DFT results

* hydroxylated monoclinic ZrO2(001) with 7.5 bridging OH/nm², reaction O-H* + MoO2Cl2 → O-MoO2Cl* + HCl (first ligand exchange), slab model with a 1.07 nm² lateral cell: RPBE//r2SCAN+rVV10 (remark: not checked against measurements) binding energy before reaction (negative if bound) -0.22 eV, reaction energy after desorption of the gaseous product, relative to the separated reactants 0.07 eV, ΔE_rxn from the separated reactants to the adsorbed products, prior to desorption 0.07 eV, desorption energy E_des (gaseous product) 0.00 eV
* gaseous VCp, name: (cyclopentadienyl)vanadium: CCSD(T)//ωB97X-D3(BJ) VIE 5.77 eV, adiabatic ionization energy 5.69 eV
* indium gallium oxide (amorphous, 1 In per 5 Ga), O vacancy (charge +1; the missing O was bonded to 1 In and 2 Ga; nearest metals Ga at 1.5 Å, Ga at 2.0 Å, In at 2.5 Å, Ga at 3.3 Å and Ga at 3.6 Å): LAK on r2SCAN geometries (remark: not checked against measurements; a learned potential made the glass; this form is never the stable one in HSE06) standard deviation of the full EPR spectrum due to In, Ga and H hyperfine splittings 55.7 mT, standard deviation of the full EPR spectrum due to In, Ga and H hyperfine splittings excluding the largest-contributing nucleus 25.6 mT, effective fraction of the ~180-atom cell over which the spin is delocalised (participation ratio) 0.043
* thorium at the coincidence-lattice interface of iridium (111) with the titanium-terminated (111) face of TiN, 1 solute per 1.02 nm², 16:13 surface unit cell match, twist angle 13.9°, TiN strain 0.8% and 0.8%: RPBE (remark: the same calculation in r2SCAN missed its lab check; an idealized interface, with no sites tried inside the TiN; the conductor would break within itself first) Δ(2γ_int) per solute atom in the Rice-Wang model, solute on the Ir fracture surface (negative = embrittling) -3.24 eV
* gallium zinc oxide (amorphous, 1 Ga per 1 Zn), Zn atom (neighbours O at 1.98, 1.99, 2.02 and 2.09 Å; nearest metal Ga at 2.98 Å; 4.38 Å from the defect) at an O vacancy (charge +1; the missing O was bonded to 4 Zn; nearest metals Zn at 1.9 Å, Zn at 1.9 Å, Zn at 2.1 Å, Zn at 2.8 Å and Ga at 3.3 Å): r2SCAN (remark: not checked against measurements; a learned potential made the glass; the isotropic part lacks core polarization; this form is never the stable one in HSE06) ⁶⁷Zn isotropic hyperfine parameter A_iso 14.9 MHz, ⁶⁷Zn hyperfine tensor eigenvalue closest to zero 14.3 MHz, principal value of A(⁶⁷Zn) with the second-largest magnitude 14.7 MHz, largest-magnitude principal value of the ⁶⁷Zn hyperfine tensor 15.8 MHz
* gaseous RhH(C2H4)(NH2)Cp: ωB97X-D3(BJ) dipole moment 2.86 D
* gaseous AgF2⁺, triplet, cation of: silver difluoride: ωB97X-D3(BJ) (remark: a ground state's spin is unsure) harmonic frequency ω_1 (of 4 modes, lowest first) 66 1/cm, harmonic frequency ω_2 (of 4 modes, lowest first) 76 1/cm, harmonic frequency ω_3 (of 4 modes, lowest first) 154 1/cm, harmonic frequency ω_4 (of 4 modes, lowest first) 433 1/cm
* HZO (HfZrO4) (space group P2_1), In(Hf) center, ordered phase of the alloy: r2SCAN indium Bader net charge at a total defect charge of +1 2.00 e, indium Bader net charge at a total defect charge of -1 2.03 e
* gas-phase reaction SiMe3(NC4H8) + H2O → SiMe3(OH) + pyrrolidine, NC4H8: pyrrolidino: PBE0-D3(BJ) (remark: not checked against measurements) enthalpy change of the reaction at 298 K -34.9 kJ/mol, reaction entropy at a temperature of 298 K and a pressure of 1 bar 27 J/(mol K)
* hydrogenated amorphous silicon carbonitride (SiCN:H) with 21% H (modelled as Si46N32C26H28), one HCl molecule, at one cell's lowest site, centred 2.68 Å from the nearest atom of the undisturbed glass, closest contact H to N 1.68 Å: r2SCAN+rVV10 (remark: not checked against measurements; the glass is a bond-switching model; for the intact gas, which may also react with the glass) solution energy (relative to the free gas, negative if bound) -0.58 eV, zero-point vibrational energy (ZPVE) correction to the solution energy 0.05 eV
* the aqueous cleavage of the Ge-Si bond of GeH2(SiH3)-SiH3 (a cluster model of SiGe) by HF, 3 further explicit waters, etchant at 1 mol/L, direct path with no adduct: r2SCAN-D4/SMD//B3LYP-D4 (remark: this method missed its lab check; ωB97M-V's barriers for Ge and SiGe are far above those from measured etch rates) Gibbs free energy barrier at 25 °C (largest rise from the reactants or any preceding minimum) 169.3 kJ/mol, log10 of the per-bond transition state theory rate in s⁻¹ at 25 °C in 1 M etchant -16.9
* reaction SiHI* → SiI* + H* on Si-terminated ZrSi2(021) (axes c < a < b): r2SCAN+rVV10//rev-vdW-DF2 (remark: not checked against measurements) surface reaction energy ΔE, each adsorbate in its own cell -0.67 eV
* amorphous SiN:H network in which H makes up 20% of the atoms (Si44N62H26 cell), one CH4 molecule, most stable site in a single supercell, center 3.08 Å from the nearest unperturbed host atom, shortest guest–host distance d(H–H) = 2.53 Å, static: r2SCAN+rVV10 (remark: the glass is a bond-switching model) harmonic wavenumber ν̃ of the highest-frequency guest mode in a rigid glass matrix 3130 1/cm, 2nd highest harmonic normal-mode frequency of the gas species with the glass network fixed 3120 1/cm, 3rd largest harmonic wavenumber of the guest species with the host immobilized 3110 1/cm, 4th largest harmonic wavenumber of the guest species with the host immobilized 2990 1/cm, 5th largest harmonic wavenumber of the guest species with the host immobilized 1540 1/cm, 6th largest harmonic wavenumber of the guest species with the host immobilized 1530 1/cm
* germanium (Ge), Br(Ge) center: r2SCAN minimum Br–Ge interatomic distance in charge state +2 2.67 angstrom, magnitude of the Br displacement from its lattice site for defect charge +2 0.17 angstrom, minimum Br–Ge interatomic distance in charge state 0 2.62 angstrom, magnitude of the Br displacement from its lattice site for defect charge 0 0.96 angstrom, minimum Br–Ge interatomic distance in charge state -1 2.49 angstrom, magnitude of the Br displacement from its lattice site for defect charge -1 1.43 angstrom
* Si_Se defect in a free-standing 2H-MoSe2 monolayer: HSE06 (remark: not checked against measurements) formation energy when neutral (from diamond-structure Si and solid Se) 2.88 eV
* atomic Br adsorbed on fluorinated monoclinic HfO2(-111), with 18.3 F per nm², coverage of 0.76 nm⁻²: r2SCAN+rVV10 (remark: the surface is metastable, as it has a lower form; a bond of the surface opens) deformation energy of the substrate 0.27 eV, interaction energy of the deformed adsorbate and surface -0.70 eV, nonlocal vdW term of the adsorption energy -0.19 eV, change in zero-point energy upon adsorption 0.01 eV